Computed values

DFT-HSE06 predicts that a neutral Cu vacancy in LaPdCuZn (R3m) (32-site supercell, all Δμ = 0 relative to the elemental phases) (remark: doubtful: it includes the strain energy of another functional's geometry) has an E_form of 0.45 eV.

mBJ predicts that an Al atom occupying a Zn lattice site (site 2 of 2) in Zn2SnGeO6 (R3) (1-in-8 replacement) has a calculated max. energy gap near E_F of 2.774 eV and a calculated energy gap between occupied and unoccupied states of 0.000 eV.

DFT-PBEsol predicts that a (100)-oriented Ni4ZnAl surface (C2/m) (t_film = 15.3 Å) has a vacuum work function of 4.56 eV.

MEAM (force field) gives the (010) surface of MoPt5 (Cmmm) (11.8 Å film) a surface energy of 2.14 J m⁻².

DFT-r2SCAN predicts that a (11-20)-oriented SrCoSeO6 surface (P312) (t_film = 4.9 Å) has a surface energy of 0.63 J m⁻².

DFT-PBEsol predicts that a neutral Pb-on-Se antisite in Pb7S2Se2Te3 (P-1) (28-atom cell, from the pure elements) has an E_form of 2.64 eV.

AM05 gives a neutral Ti-on-Sc antisite in ScTiMn4 (F-43m) (24-atom cell, from the pure elements) (remark: doubtful: it includes the strain energy of another functional's geometry) an E_form of -0.25 eV.

DFT-r2SCAN predicts that a Mo atom occupying a Cu lattice site in tetra-auricupride (AuCu) (1-in-16 replacement) has a lattice parameter a of 2.900 Å, a c lattice constant of 3.496 Å, an average distance from the impurity site to the 12 nearest atoms of 2.775 Å and a per-atom volume change ΔV/V_0 of 1.217 %.

r²SCAN+D3(BJ) predicts that a Cl atom occupying a S lattice site (next to 3 Sn) in Sn3GeS4Se4 (P2/m) (1-in-8 replacement) has a lattice parameter a of 6.156 Å, a b of 3.711 Å, a c lattice constant of 12.78 Å, an average distance from the impurity site to the 3 nearest atoms of 2.780 Å and a per-atom volume change ΔV/V_0 of 1.439 %.

DFT-r2SCAN predicts that a Sn atom occupying a vanadium lattice site in MnBiVO5 (P-1) (1-in-4 replacement) has a net spin magnetization integrated over the cell of 1 μB and a highest spin magnetic moment among all atomic sites of 4.237 μB.

DFT-HSE06 predicts that a Sc atom occupying an Y lattice site in YInGeS4 (P21) (1-in-4 replacement) has a lattice parameter a of 6.451 Å, a b of 6.668 Å, a c lattice constant of 8.712 Å, an average distance from the impurity site to the 7 nearest atoms of 2.738 Å and a per-atom volume change ΔV/V_0 of -1.386 %.

GAM predicts that a (001)-oriented CaMgF4 surface (C2/c) (t_film = 7.8 Å) has an EA of 1.39 eV.

DFT-r2SCAN predicts that Ca2Pd4Ge3Si (C222) has a density of states within about 0.4 eV of the Fermi energy of 0.429 states/eV per atom.

DFT-PBEsol gives the (110) surface of MgZrRuRh (F-43m) (6.7 Å film) a density of states within about 0.2 eV of the Fermi energy of 0.763 states/eV per atom.

DFT-r2SCAN predicts that a neutral C vacancy (site 2 of 2) in Zr8In2C3N3 (P-3m1) (48-atom cell, from the pure elements) has an E_form of 2.87 eV.

rVV10 gives a 2D slab of SbTeCl (P3m1) (2-layer stack) an energy of cleavage of 0.48 J m⁻².

DFT-HSE06 predicts that a Te atom occupying a Br lattice site in a sheet of NbS2Br2 (1-in-12 replacement) (remark: doubtful) has an EA of 4.82 eV.

r²SCAN+D3(BJ)-ATM gives neutral Ti on the Na site in sodium hexatitanate (Na2Ti6O13) (C2/m) (42-site supercell, all Δμ = 0 relative to the elemental phases) an E_form of 1.50 eV.

DFT-HSE06 gives neutral Al on the As site (site 5 of 7) in InGa4Al2As7 (R3m) (42-site supercell, all Δμ = 0 relative to the elemental phases) (remark: doubtful: it includes the strain energy of another functional's geometry) an E_form of 3.07 eV.

DFT-PBEsol gives BaAu3Si (P4/nmm) a density of states within about 0.4 eV of the Fermi energy of 0.425 states/eV per atom.

HISS predicts that a 2D slab of Zr2TiS6 (C2/m) (1 monolayer) has a calculated electronic band gap of 1.92 eV.

PET-OMat-S (machine-learned potential) predicts that RuCo4Si5 (P4/mmm) has an average volume per atom of 11.2 A^3/atom.

DFT-HSE06 gives neutral Co on the Ti site in Ti2CoNi2Si4 (P-3m1) (supercell size: 36 atoms) a density of states within about 0.4 eV of the Fermi energy of 0.235 states/eV per atom, a spin polarisation near the Fermi level of 39.35 %, a net spin magnetization integrated over the cell of 1.052 μB and a highest spin magnetic moment among all atomic sites of 2.205 μB.

MS-PBEl gives a neutral In vacancy (site 2 of 4) in In4P3Sb (P1) (32-site supercell, all Δμ = 0 relative to the elemental phases) (remark: doubtful: it includes the strain energy of another functional's geometry) an E_form of 2.12 eV.

DFT-r2SCAN gives Y2MnSe4 (Fd-3m) (remark: doubtful: it includes the strain energy of another functional's geometry) a formation energy per atom of -1.83 eV atom⁻¹.

DFT-r2SCAN gives a Hf atom occupying a Ta lattice site in ScTaRuIr (F-43m) (1-in-8 replacement) a substitution energy of -1.21 eV.

optB86b-vdW gives a (10-10)-oriented Sc6WSb2 surface (P-62m) (t_film = 19.6 Å) a vacuum work function of 3.35 eV.

mBEEF gives a neutral Fr vacancy (4-fold site) in Fr4IrO4 (C2/m) (supercell size: 36 atoms) (remark: not the ground state) a net spin magnetization integrated over the cell of 11 μB and a highest spin magnetic moment among all atomic sites of 1.547 μB.

DFT-HSE06 gives Hf4Ti2Al3C3 (C2/c) a density of states within about 0.4 eV of the Fermi energy of 0.272 states/eV per atom.

PET-OMat-S (machine-learned potential) gives a (11-20)-oriented AuAg4In surface (P3m1) (t_film = 4.4 Å) a surface energy of 0.68 J m⁻².

mBEEF gives a (100)-oriented TaSiP surface (P4/nmm) (t_film = 10.2 Å) a calculated electronic band gap of 0.00 eV.

DFT-PBEsol predicts that Ca2Pd3Zn (R-3m) has a density of states within about 0.4 eV of the Fermi energy of 0.342 states/eV per atom.